PBEsol gives a neutral In-on-Mg antisite (site 1 of 2) in BaMg4In8 (C2/m) (26-atom cell) an average outward breathing displacement of the defect's nearest neighbours of 0.036 Å and a displacement d_max of the most displaced host atom of 0.061 Å.
PBEsol predicts that the neutral chlorine vacancy (V_Cl) (site 2 of 2) in CsScTl2Cl6 (R3) (supercell of 30 atoms) has an average outward breathing displacement of the defect's nearest neighbours of 0.166 Å and a displacement d_max of the most displaced host atom of 1.334 Å.
r2SCAN+rVV10 gives neutral antisite platinum on the selenium sublattice (Pt_Se) (site 3 of 4) in TiSnPt2Se8 (C2/m) (supercell of 24 atoms) an average outward breathing displacement of the defect's nearest neighbours of -0.126 Å and a displacement d_max of the most displaced host atom of 0.402 Å.
HSE06 gives neutral antisite iodine on the bromine sublattice (I_Br) (5-fold site) in Cs2ThBr5I (I4mm) (supercell of 36 atoms) an average outward breathing displacement of the defect's nearest neighbours of 0.086 Å and a displacement d_max of the most displaced host atom of 0.086 Å.
r2SCAN predicts that neutral antisite aluminum on the silver sublattice (Al_Ag) in AgAlSnSe4 (Imma) (supercell of 28 atoms) has an average outward breathing displacement of the defect's nearest neighbours of -0.154 Å and a displacement d_max of the most displaced host atom of 0.186 Å.
r2SCAN predicts that neutral antisite indium on the gallium sublattice (In_Ga) (next to 1 P and 3 Sb) in ordered In0.5Ga0.5P0.25Sb0.75 (P3m1) (supercell of 32 atoms) has an average outward breathing displacement of the defect's nearest neighbours of 0.119 Å and a displacement d_max of the most displaced host atom of 0.145 Å.
HSE06 gives the neutral selenium vacancy (V_Se) in ordered Sn0.5Ge0.5Se2 (P-42c) (supercell of 24 atoms) an average outward breathing displacement of the defect's nearest neighbours of -0.350 Å and a displacement d_max of the most displaced host atom of 0.572 Å.
r2SCAN gives the neutral silver vacancy (V_Ag) (next to 6 Ag, 1 Al and 7 Mg) in Mg3Ag4Al (R-3m) (supercell of 32 atoms) (remark: doubtful: the result may have an error that comes from the set-up or the analysis) an average outward breathing displacement of the defect's nearest neighbours of -0.027 Å.
r2SCAN+D3(BJ) gives the neutral platinum vacancy (V_Pt) (site 2 of 3) in ordered PtSe1.6Te0.4 (P-3m1) (supercell of 45 atoms) an average outward breathing displacement of the defect's nearest neighbours of 0.068 Å and a displacement d_max of the most displaced host atom of 0.331 Å.
r2SCAN predicts that neutral antisite molybdenum on the aluminum sublattice (Mo_Al) (next to 8 Al, 2 Nb and 2 Ti) in TiNbMo2Al12 (I4/mmm) (supercell of 32 atoms) has an average outward breathing displacement of the defect's nearest neighbours of -0.009 Å and a displacement d_max of the most displaced host atom of 0.035 Å.
r2SCAN gives neutral antisite vanadium on the platinum sublattice (site 5 of 5) in TaVPt14 (P4/mmm) (supercell of 32 atoms) an average outward breathing displacement of the defect's nearest neighbours of -0.045 Å and a displacement d_max of the most displaced host atom of 0.118 Å.
r2SCAN gives neutral antisite yttrium on the platinum sublattice (Y_Pt) in Y2PtAg (P4/mmm) (supercell of 32 atoms) an average outward breathing displacement of the defect's nearest neighbours of 0.193 Å and a displacement d_max of the most displaced host atom of 0.336 Å.
r2SCAN predicts that neutral antisite zinc on the hafnium sublattice (Zn_Hf) in HfAuZn4 (P6/mmm) (supercell of 36 atoms) has an average outward breathing displacement of the defect's nearest neighbours of -0.049 Å and a displacement d_max of the most displaced host atom of 0.069 Å.
r2SCAN predicts that the neutral carbon vacancy (V_C) (site 4 of 8) in TiSi7C8 (Cm) (supercell of 32 atoms) has an average outward breathing displacement of the defect's nearest neighbours of 0.048 Å and a displacement d_max of the most displaced host atom of 0.068 Å.
r2SCAN+rVV10 gives the neutral tungsten vacancy (Vac_W) (site 3 of 3) in W3VS5Se3 (Pm) (supercell of 24 atoms) an average outward breathing displacement of the defect's nearest neighbours of 0.011 Å and a displacement d_max of the most displaced host atom of 0.487 Å.
r2SCAN predicts that a neutral O vacancy (site 1 of 4) in HfSn3O8 (P2) (24-atom cell) has an average outward breathing displacement of the defect's nearest neighbours of -0.030 Å and a displacement d_max of the most displaced host atom of 0.445 Å.
r2SCAN gives the neutral aluminum vacancy (V_Al) in Ti3Nb2Al2C3 (R-3m) (supercell of 40 atoms) an average outward breathing displacement of the defect's nearest neighbours of -0.001 Å and a displacement d_max of the most displaced host atom of 0.077 Å.
HSE06 predicts that the neutral oxygen vacancy (V_O) (site 2 of 3) in Hf3SnO8 (C2/m) (supercell of 36 atoms) has an average outward breathing displacement of the defect's nearest neighbours of 0.025 Å and a displacement d_max of the most displaced host atom of 0.428 Å.
r2SCAN gives the neutral bromine vacancy (V_Br) in BaCaSbBr (R-3m) (supercell of 32 atoms) an average outward breathing displacement of the defect's nearest neighbours of 0.144 Å and a displacement d_max of the most displaced host atom of 0.266 Å.
r2SCAN+rVV10 predicts that neutral antisite molybdenum on the selenium sublattice (Mo_Se) (next to 2 Mo and 1 W) in ordered W0.5Mo0.5SSe (Pmm2) (supercell of 24 atoms) has an average outward breathing displacement of the defect's nearest neighbours of -0.060 Å and a displacement d_max of the most displaced host atom of 0.066 Å.
r2SCAN predicts that the neutral indium vacancy (V_In) (site 7 of 8) in In8N5As3 (P3m1) (supercell of 48 atoms) has an average outward breathing displacement of the defect's nearest neighbours of 0.188 Å and a displacement d_max of the most displaced host atom of 1.876 Å.
PBEsol predicts that neutral antisite yttrium on the platinum sublattice (Y_Pt) (site 4 of 4) in Y2Pt9Ag (P4/mmm) (supercell of 24 atoms) has an average outward breathing displacement of the defect's nearest neighbours of 0.050 Å and a displacement d_max of the most displaced host atom of 0.170 Å.
r2SCAN gives neutral antisite silver on the calcium sublattice (Ag_Ca) in CaAgF3 (R3c) (supercell of 30 atoms) an average outward breathing displacement of the defect's nearest neighbours of -0.007 Å and a displacement d_max of the most displaced host atom of 0.373 Å.
r2SCAN predicts that a neutral Sb-on-Na antisite in CsNa2SbSe4 (I-42m) (32-atom cell) has an average outward breathing displacement of the defect's nearest neighbours of -0.028 Å and a displacement d_max of the most displaced host atom of 0.312 Å.
PBEsol gives a neutral Ni vacancy in YbNi2 (Fd-3m) (24-atom cell) an average outward breathing displacement of the defect's nearest neighbours of 0.045 Å and a displacement d_max of the most displaced host atom of 0.068 Å.
r2SCAN gives a neutral Mn-on-Pd antisite (next to 2 Fe, 2 Mn, 6 Ni and 2 Pd) in Mn2FePd3Ni6 (Amm2) (24-atom cell) an average outward breathing displacement of the defect's nearest neighbours of -0.006 Å and a displacement d_max of the most displaced host atom of 0.069 Å.
r2SCAN predicts that a neutral As vacancy (site 2 of 2) in In5As3S3 (Pm) (33-atom cell) has an average outward breathing displacement of the defect's nearest neighbours of -0.095 Å and a displacement d_max of the most displaced host atom of 1.007 Å.
r2SCAN predicts that the neutral chlorine vacancy (Vac_Cl) in KVCl6 (F-43m) (supercell of 32 atoms) has an average outward breathing displacement of the defect's nearest neighbours of 0.321 Å and a displacement d_max of the most displaced host atom of 0.321 Å.
r2SCAN gives a neutral Zn-on-Be antisite (site 1 of 2) in Be2ZnTe3 (Cc) (36-atom cell) an average outward breathing displacement of the defect's nearest neighbours of 0.139 Å and a displacement d_max of the most displaced host atom of 0.149 Å.
PBEsol predicts that the neutral copper vacancy (V_Cu) in Co3CuAl2 (P4mm) (supercell of 24 atoms) has an average outward breathing displacement of the defect's nearest neighbours of -0.054 Å and a displacement d_max of the most displaced host atom of 0.139 Å.
r2SCAN predicts that neutral antisite sulfur on the thallium sublattice (S_Tl) in Fe2TlS2 (I4/mmm) (supercell of 25 atoms) has an average outward breathing displacement of the defect's nearest neighbours of -0.118 Å and a displacement d_max of the most displaced host atom of 0.687 Å.
r2SCAN+D3(BJ) gives a neutral Se vacancy (site 3 of 9) in Hf4ZrSSe9 (P3m1) (45-atom cell) an average outward breathing displacement of the defect's nearest neighbours of 0.330 Å and a displacement d_max of the most displaced host atom of 0.352 Å.